DFT results

Q: What does r²SCAN+rVV10 give for ZnSn2SiO5 (space group P-1, no. 2)?
A: The crystal density is 4.89 g/cc, the ΔE vs. competing phases is 121 meV atom⁻¹ and the atomisation energy per atom is 5.00 eV per atom.

Task: estimate the r²SCAN result for Cs4SnGe8 (space group P1, no. 1).
Answer: formation enthalpy -0.21 eV per atom